formula  symmetry  system  functional  result
S$_{2}$Se$_{2}$SnTi  P2/m  Nb atom occupying a Sn lattice site (NbSn), 1 in 4  rev-vdW-DF2  energy of substitution -2.29 eV
Al$_{2}$GaInO$_{6}$  R3  -  PBE+D3  formation energy per atom -2.34 eV atom⁻¹
GaN$_{2}$Sc  R$\bar{3}$m  -  GGA-PBE  calculated largest gap near E$_{F}$ 1.440 eV; calculated ε(lowest unoccupied) − ε(highest occupied) 1.440 eV
HfO$_{8}$SiZr$_{2}$  I$\bar{4}$  neutral interstitial O (O$_{\mathrm{i}}$), 24-atom cell, from the pure elements  GGA-PBEsol  defect formation enthalpy ΔH$_{f}$ 2.06 eV